Relaxed structures from a DFT study of Bi on As's site at the perfect screw dislocation in GaAs (F-43m)

They can include metastable forms and reference structures, such as a clean host or a free molecule. Learned potentials proposed many of the starting structures, and made any amorphous part.

The defect in the dipole's cell (As287BiGa288), relaxed in r2SCAN:
576
Lattice="21.2493 -19.6576 2.0034 20.655 19.6576 -2.0062 0 0 16.0337" pbc="T T T"
Ga 30.105 10.235 -0.97
As 27.773 9.472 -0.753
Ga 13.842 6.879 -0.674
As 13.849 9.331 -0.739
As 25.464 6.184 -0.564
Ga 16.159 10.174 -0.593
Ga 23.124 10.262 -0.568
As 16.158 12.63 -0.554
Ga 25.429 13.562 -0.592
As 18.511 6.123 -0.506
Ga 20.82 6.965 -0.489
As 20.811 9.42 -0.529
As 23.115 12.719 -0.505
Ga 18.465 13.474 -0.467
Ga 18.539 3.67 -0.365
As 18.442 15.928 -0.318
Ga 20.741 16.785 -0.29
Ga 40.748 0.405 0.037
As 20.673 19.234 -0.02
Ga 5.792 0.485 0.113
As 25.698 -3.655 0.38
Ga 14.12 -2.956 0.379
Ga 29.985 0.553 0.378
As 5.69 2.924 0.385
Ga 35.988 3.613 0.439
Ga 28.011 -2.806 0.459
As 33.683 2.74 0.622
Ga 8.005 3.695 0.619
As 11.852 -3.883 0.692
As 8.011 6.161 0.732
As 30.407 -6.949 0.837
Ga 11.81 -6.297 0.773
Ga 31.286 6.957 0.907
As 10.338 9.396 0.982
As 31.29 9.415 0.984
As 9.459 -6.968 1.121
Ga 10.331 6.936 1.062
Ga 32.721 -6.172 1.217
As 28.939 6.256 1.215
Ga 12.671 10.16 1.217
As 32.71 -3.695 1.32
As 12.727 2.781 1.328
Ga 28.954 3.833 1.29
Ga 26.612 10.287 1.292
As 15.021 6.083 1.374
Ga 24.299 7.002 1.446
As 17.327 9.375 1.428
As 24.295 9.457 1.421
As 26.614 12.747 1.365
Ga 14.987 13.442 1.438
Ga 7.041 -2.766 1.528
Ga 15.031 3.627 1.518
As 21.989 6.157 1.522
Ga 17.333 6.92 1.475
Ga 19.639 10.216 1.477
As 19.628 12.671 1.53
Ga 21.936 13.515 1.525
As 4.74 -3.637 1.587
Ga 35.036 -2.936 1.599
As 26.663 2.907 1.573
As 10.711 -0.569 1.657
As 19.707 2.851 1.676
Ga 22.008 3.702 1.66
As 21.902 15.967 1.684
As 34.916 -0.49 1.942
Ga 12.944 0.367 1.914
Ga 26.599 0.436 1.881
As 17.496 -0.454 2.018
As 24.331 -0.396 1.972
Ga 2.292 0.441 2.009
Ga 19.786 0.404 1.961
Ga 37.234 0.375 2.025
As 6.96 -0.332 2.096
As 20.014 -16.803 2.298
Ga 22.316 -15.949 2.31
As 22.193 -3.691 2.281
Ga 17.567 -2.904 2.27
Ga 24.494 -2.835 2.316
As 22.288 -13.496 2.446
As 19.922 -6.987 2.439
Ga 22.231 -6.144 2.441
As 15.267 -3.752 2.401
As 37.175 2.816 2.395
Ga 4.537 3.732 2.408
Ga 17.629 -12.741 2.493
Ga 24.599 -12.659 2.517
As 17.621 -10.283 2.543
As 24.596 -10.201 2.545
Ga 19.934 -9.443 2.491
Ga 15.278 -6.205 2.538
As 15.313 -13.58 2.595
As 26.912 -6.903 2.602
As 29.268 -3.623 2.603
Ga 10.611 -2.914 2.611
Ga 26.909 -9.359 2.677
As 9.177 3.012 2.721
Ga 12.965 -9.475 2.761
As 12.968 -7.026 2.774
Ga 29.244 -6.095 2.78
Ga 32.475 3.644 2.754
As 32.476 6.108 2.84
Ga 30.004 0.625 2.946
Ga 30.11 10.252 3.04
Ga 9.078 0.608 3.067
As 11.525 6.103 3.135
As 33.928 -7.048 3.213
Ga 8.288 -6.097 3.189
Ga 11.526 3.637 3.228
As 30.123 3.03 3.264
Ga 13.845 6.906 3.336
Ga 27.775 7.02 3.269
As 13.839 9.364 3.269
As 27.779 9.474 3.268
As 8.314 -3.628 3.363
Ga 31.564 -2.915 3.367
As 25.463 6.191 3.443
Ga 16.156 10.184 3.415
Ga 23.12 10.256 3.441
Ga 25.425 13.555 3.409
As 18.503 6.112 3.502
Ga 20.814 6.958 3.517
As 20.808 9.413 3.479
As 16.15 12.64 3.455
As 23.113 12.711 3.502
Ga 18.46 13.481 3.542
As 36.228 -3.761 3.582
As 16.216 2.807 3.582
Ga 18.526 3.656 3.645
Ga 25.483 3.736 3.557
Ga 38.527 -2.908 3.705
Ga 3.546 -2.831 3.65
As 23.179 2.891 3.681
As 18.433 15.936 3.693
Ga 20.733 16.79 3.723
As 27.888 -0.333 3.875
As 38.466 -0.456 3.963
As 3.394 -0.392 3.993
As 20.946 -0.424 3.987
Ga 16.257 0.369 3.961
Ga 23.22 0.442 3.953
Ga 40.756 0.403 4.01
As 20.65 19.239 3.997
As 13.931 -0.484 4.065
Ga 5.659 0.441 4.076
Ga 33.896 0.368 4.075
As 23.485 -16.768 4.29
Ga 18.831 -15.997 4.333
As 18.733 -3.728 4.288
Ga 21.031 -2.873 4.255
As 31.656 -0.564 4.328
Ga 18.759 -6.181 4.437
As 25.687 -3.639 4.384
Ga 14.076 -2.928 4.386
Ga 27.988 -2.768 4.436
As 5.713 2.908 4.395
As 18.803 -13.541 4.476
As 25.764 -13.472 4.528
Ga 21.115 -12.696 4.458
As 21.106 -10.24 4.497
Ga 23.42 -9.399 4.533
As 16.451 -7.022 4.527
As 23.41 -6.941 4.471
Ga 35.987 3.633 4.462
Ga 14.146 -12.76 4.645
Ga 16.457 -9.476 4.564
Ga 25.725 -6.098 4.56
Ga 28.077 -12.654 4.698
As 14.145 -10.309 4.714
As 28.078 -10.202 4.704
As 11.742 -3.662 4.678
As 33.681 2.786 4.65
Ga 8 3.832 4.679
As 30.414 -6.971 4.848
Ga 11.758 -6.146 4.773
As 7.99 6.253 4.756
Ga 30.405 -9.426 4.934
Ga 31.279 6.946 4.908
As 10.342 9.406 4.991
As 31.286 9.405 4.986
As 9.449 -6.943 5.137
Ga 10.336 6.95 5.068
Ga 32.765 -6.302 5.204
As 28.951 6.186 5.235
As 32.806 -3.884 5.285
Ga 28.941 3.727 5.343
Ga 12.671 10.168 5.25
Ga 26.599 10.3 5.295
As 12.72 2.732 5.367
As 15.015 6.068 5.38
As 17.326 9.372 5.433
As 24.29 9.453 5.43
As 26.598 12.749 5.375
Ga 7.061 -2.808 5.502
Ga 15.029 3.604 5.535
As 21.983 6.159 5.53
Ga 17.329 6.913 5.484
Ga 24.293 6.997 5.454
Ga 19.639 10.216 5.484
As 19.632 12.673 5.535
Ga 14.986 13.442 5.457
Ga 21.943 13.52 5.531
As 4.746 -3.651 5.587
Ga 35.076 -2.959 5.6
As 26.632 2.929 5.579
Ga 9.042 0.555 5.673
As 19.705 2.851 5.68
Ga 22.007 3.706 5.662
As 21.914 15.975 5.687
Ga 26.704 0.485 5.838
Ga 19.766 0.401 5.935
As 17.488 -0.463 5.964
As 35.137 -0.508 5.95
As 6.835 -0.388 6.027
As 24.407 -0.38 5.971
Ga 37.381 0.376 6.028
Ga 12.849 0.327 6.13
Ga 2.287 0.44 6.051
As 20.011 -16.808 6.301
Ga 22.313 -15.959 6.313
As 22.201 -3.684 6.296
Ga 17.556 -2.91 6.264
Ga 24.501 -2.823 6.329
As 15.258 -3.762 6.381
As 37.196 2.811 6.395
Ga 4.534 3.729 6.389
As 22.288 -13.504 6.452
Ga 17.63 -12.734 6.505
Ga 24.599 -12.663 6.526
Ga 19.936 -9.438 6.502
As 19.925 -6.983 6.452
Ga 15.275 -6.215 6.532
Ga 22.235 -6.139 6.452
As 15.316 -13.567 6.614
As 17.623 -10.277 6.556
As 24.589 -10.21 6.552
As 26.898 -6.931 6.603
As 29.22 -3.661 6.577
Ga 12.96 -9.48 6.734
Ga 26.908 -9.389 6.679
As 12.958 -7.026 6.72
As 9.172 2.868 6.653
Ga 29.22 -6.119 6.778
Ga 10.609 -3.015 6.825
Ga 32.432 3.646 6.783
As 31.642 -0.59 6.922
As 32.457 6.11 6.852
Ga 30.105 10.239 7.046
As 10.696 -0.59 7.082
As 11.509 6.099 7.138
Ga 8.267 -6.104 7.21
Ga 31.554 -3.023 7.165
Ga 11.481 3.637 7.204
Ga 27.76 7.045 7.241
As 33.923 -7.042 7.263
As 30.108 2.905 7.319
Ga 13.841 6.884 7.341
As 13.846 9.337 7.274
As 27.769 9.486 7.259
As 8.271 -3.648 7.404
As 25.46 6.189 7.449
Ga 16.158 10.175 7.423
Ga 25.429 13.562 7.427
As 18.511 6.123 7.512
Ga 20.821 6.965 7.529
As 20.811 9.421 7.49
Ga 23.124 10.263 7.45
As 16.156 12.631 7.463
As 23.115 12.719 7.514
Ga 18.464 13.475 7.55
As 36.221 -3.762 7.613
As 16.241 2.814 7.599
Ga 25.473 3.734 7.591
Ga 38.52 -2.911 7.725
Ga 3.562 -2.823 7.653
As 23.167 2.892 7.686
Ga 18.539 3.67 7.654
As 18.442 15.929 7.699
Ga 20.741 16.785 7.727
As 27.742 -0.405 7.925
Ga 33.804 0.334 7.873
Ga 23.197 0.441 7.922
As 38.473 -0.462 8.015
As 3.49 -0.38 8.007
As 20.91 -0.421 7.979
Ga 16.425 0.378 7.966
Ga 40.749 0.403 8.041
As 20.667 19.234 7.992
As 14.185 -0.505 8.053
Ga 5.793 0.484 8.13
Ga 29.931 0.588 8.236
As 23.478 -16.767 8.301
Ga 18.84 -15.99 8.342
As 18.717 -3.723 8.294
Ga 21.016 -2.869 8.259
Ga 18.749 -6.178 8.445
As 25.683 -3.663 8.393
Ga 14.121 -2.955 8.396
As 5.69 2.923 8.402
As 18.809 -13.538 8.483
As 25.765 -13.474 8.539
Ga 21.118 -12.698 8.464
As 21.106 -10.244 8.504
Ga 23.418 -9.406 8.541
As 16.438 -7.015 8.537
As 23.405 -6.952 8.48
Ga 27.994 -2.826 8.466
Ga 35.981 3.609 8.454
Ga 16.446 -9.472 8.574
Ga 25.718 -6.118 8.566
As 33.667 2.738 8.625
Ga 8.006 3.695 8.636
Ga 14.13 -12.746 8.656
Ga 28.073 -12.635 8.742
As 14.124 -10.283 8.722
As 28.076 -10.187 8.729
As 11.852 -3.881 8.709
As 8.011 6.16 8.75
Ga 11.811 -6.296 8.789
Ga 30.411 -9.421 8.945
As 30.405 -6.959 8.851
Ga 31.286 6.963 8.923
As 10.337 9.396 9
As 31.291 9.419 9
As 9.459 -6.964 9.137
Ga 10.331 6.936 9.079
Ga 32.723 -6.179 9.207
As 28.93 6.291 9.221
Ga 12.669 10.167 9.23
As 32.718 -3.706 9.285
As 12.727 2.782 9.346
Ga 28.932 3.878 9.292
Ga 26.613 10.287 9.312
As 15.019 6.087 9.391
As 17.325 9.377 9.445
As 24.295 9.458 9.439
As 26.615 12.747 9.384
Ga 7.041 -2.766 9.546
Ga 15.031 3.63 9.536
As 21.99 6.157 9.541
Ga 17.333 6.921 9.493
Ga 24.301 7.002 9.464
Ga 19.637 10.217 9.495
As 19.626 12.672 9.548
Ga 14.98 13.445 9.452
Ga 21.935 13.516 9.543
As 4.74 -3.637 9.605
Ga 35.04 -2.929 9.611
As 26.655 2.911 9.581
As 10.711 -0.568 9.675
As 19.709 2.851 9.694
Ga 22.01 3.701 9.679
As 21.9 15.968 9.703
As 34.936 -0.476 9.916
Ga 12.945 0.368 9.932
Ga 26.554 0.437 9.868
As 17.498 -0.454 10.037
As 24.298 -0.401 9.975
Ga 2.288 0.44 10.024
Ga 19.789 0.404 9.981
Ga 37.254 0.378 10.015
As 6.959 -0.332 10.114
As 20.013 -16.806 10.311
Ga 22.314 -15.953 10.326
As 22.188 -3.695 10.298
Ga 17.568 -2.905 10.288
Ga 24.487 -2.839 10.332
As 15.268 -3.752 10.418
As 37.177 2.82 10.407
Ga 4.536 3.731 10.425
As 22.284 -13.5 10.461
Ga 17.625 -12.744 10.51
Ga 24.594 -12.667 10.534
Ga 19.932 -9.446 10.508
As 19.919 -6.99 10.456
Ga 22.228 -6.147 10.459
As 15.308 -13.584 10.61
As 17.618 -10.286 10.56
As 24.587 -10.211 10.562
As 26.893 -6.926 10.618
Ga 15.279 -6.205 10.554
As 29.232 -3.677 10.601
Ga 10.611 -2.913 10.629
Ga 26.899 -9.376 10.694
As 9.177 3.012 10.738
Ga 12.966 -9.473 10.776
As 12.969 -7.024 10.79
Ga 29.22 -6.133 10.794
Ga 29.846 0.725 10.79
Ga 32.477 3.636 10.764
As 32.475 6.105 10.854
Ga 9.077 0.608 11.085
Ga 30.111 10.251 11.058
As 33.92 -7.041 11.224
Ga 8.288 -6.097 11.207
Ga 11.525 3.639 11.246
As 11.524 6.105 11.153
Ga 31.544 -3.058 11.328
As 30.102 3.081 11.256
Ga 27.778 7.018 11.296
As 13.835 9.372 11.287
As 27.781 9.472 11.289
As 8.315 -3.627 11.38
Ga 13.843 6.912 11.353
Ga 16.153 10.188 11.432
Ga 25.425 13.553 11.428
As 18.504 6.112 11.52
As 25.466 6.19 11.462
Ga 20.815 6.958 11.535
As 20.808 9.413 11.496
Ga 23.121 10.255 11.46
As 16.145 12.644 11.471
As 23.113 12.71 11.519
As 36.223 -3.756 11.596
As 16.217 2.808 11.599
Ga 25.487 3.735 11.575
Ga 18.455 13.484 11.559
Ga 38.524 -2.903 11.721
Ga 3.544 -2.831 11.669
As 23.184 2.89 11.7
Ga 18.528 3.656 11.663
As 18.427 15.94 11.711
Ga 20.728 16.793 11.74
As 27.837 -0.33 11.854
As 38.461 -0.451 11.976
As 3.389 -0.393 12.011
As 20.953 -0.423 12.009
Ga 16.26 0.37 11.98
Ga 23.229 0.441 11.977
Ga 40.753 0.404 12.025
As 20.642 19.242 12.017
As 13.934 -0.484 12.083
Ga 5.655 0.44 12.094
Ga 34.071 0.444 12.084
As 23.483 -16.77 12.306
Ga 18.833 -15.995 12.347
As 18.735 -3.727 12.306
Ga 21.033 -2.872 12.275
Bi 31.625 -0.521 12.317
As 25.689 -3.637 12.398
Ga 14.077 -2.928 12.403
Ga 27.995 -2.77 12.44
As 5.711 2.908 12.412
As 18.805 -13.538 12.492
As 25.763 -13.474 12.545
Ga 21.116 -12.695 12.474
As 21.106 -10.239 12.514
Ga 23.42 -9.399 12.55
As 16.452 -7.02 12.544
As 23.409 -6.941 12.488
Ga 18.76 -6.18 12.455
Ga 36.013 3.67 12.479
Ga 16.458 -9.474 12.581
Ga 25.724 -6.098 12.577
Ga 14.145 -12.758 12.66
Ga 28.076 -12.657 12.716
As 14.145 -10.307 12.729
As 28.076 -10.206 12.721
As 11.743 -3.662 12.695
As 33.717 2.831 12.667
Ga 7.999 3.832 12.697
Ga 11.758 -6.146 12.79
As 7.989 6.253 12.774
As 30.413 -6.976 12.867
Ga 31.283 6.94 12.926
Ga 30.403 -9.428 12.953
As 10.341 9.407 13.011
As 31.288 9.401 13.004
Ga 10.335 6.951 13.087
As 9.45 -6.944 13.155
Ga 32.772 -6.319 13.237
As 32.799 -3.909 13.311
As 28.959 6.171 13.26
Ga 12.671 10.167 13.277
Ga 26.602 10.294 13.317
As 12.72 2.732 13.383
Ga 28.95 3.705 13.385
As 15.014 6.069 13.395
As 17.324 9.373 13.448
As 24.291 9.45 13.447
As 26.599 12.745 13.394
Ga 7.06 -2.809 13.52
As 21.985 6.157 13.547
Ga 17.328 6.914 13.499
Ga 24.296 6.994 13.474
Ga 19.638 10.217 13.5
As 19.63 12.674 13.55
Ga 14.984 13.443 13.477
Ga 21.941 13.52 13.547
As 4.746 -3.653 13.604
Ga 35.066 -2.957 13.612
As 26.636 2.928 13.601
Ga 15.028 3.605 13.551
Ga 9.04 0.555 13.689
As 19.709 2.85 13.698
Ga 22.011 3.704 13.682
As 21.913 15.976 13.702
Ga 26.728 0.489 13.866
As 17.494 -0.463 13.983
As 35.168 -0.505 13.999
As 6.833 -0.389 14.044
As 24.429 -0.379 13.998
Ga 19.773 0.401 13.957
Ga 12.848 0.327 14.146
Ga 2.281 0.441 14.07
Ga 37.405 0.377 14.062
As 20.011 -16.806 14.316
Ga 22.312 -15.958 14.329
As 22.209 -3.68 14.314
Ga 17.558 -2.91 14.282
As 15.26 -3.762 14.398
Ga 24.512 -2.822 14.35
As 37.203 2.816 14.412
Ga 4.533 3.731 14.406
As 22.289 -13.502 14.468
Ga 17.643 -12.718 14.522
Ga 24.6 -12.662 14.543
Ga 19.942 -9.431 14.52
As 19.929 -6.977 14.47
Ga 15.276 -6.215 14.549
Ga 22.24 -6.135 14.471
As 15.331 -13.539 14.631
As 17.63 -10.265 14.574
As 24.591 -10.207 14.569
As 26.902 -6.927 14.62
As 29.23 -3.649 14.598
Ga 26.909 -9.385 14.695
As 12.958 -7.027 14.737
As 9.171 2.867 14.67
Ga 12.961 -9.481 14.751
Ga 29.223 -6.109 14.792
Ga 10.608 -3.016 14.841
Ga 32.44 3.642 14.819
As 32.463 6.107 14.871
As 10.695 -0.591 15.098
As 31.675 -0.613 15.117
Ga 8.267 -6.106 15.227
Ga 31.571 -3.042 15.22
Ga 11.48 3.636 15.221
As 11.51 6.097 15.155
As 33.922 -7.044 15.302
Ga 27.77 7.027 15.269
As 8.271 -3.65 15.42
As 30.13 2.854 15.356
As 36.214 -3.759 15.629
As 16.241 2.813 15.614
Ga 25.479 3.729 15.617
Ga 38.515 -2.908 15.745
Ga 3.561 -2.823 15.669
As 23.173 2.89 15.707
Ga 33.826 0.327 15.936
As 3.489 -0.379 16.023
As 20.925 -0.419 16.001
As 27.789 -0.386 15.969
Ga 16.424 0.378 15.982
Ga 23.219 0.439 15.951
As 14.184 -0.506 16.069
As 38.473 -0.46 16.058
As 23.477 -16.766 16.318
As 18.72 -3.72 16.311
Ga 21.021 -2.867 16.277
Ga 18.845 -15.985 16.36
As 18.814 -13.533 16.5
Ga 21.123 -12.693 16.481
As 21.111 -10.239 16.522
As 23.412 -6.946 16.498
Ga 18.751 -6.175 16.463
As 25.766 -13.471 16.556
Ga 16.448 -9.469 16.592
Ga 23.423 -9.4 16.559
As 16.439 -7.013 16.554
Ga 25.727 -6.109 16.584
Ga 14.135 -12.742 16.676
As 14.125 -10.28 16.74
As 28.078 -10.182 16.746
Ga 28.073 -12.632 16.759
Ga 30.411 -9.413 16.963
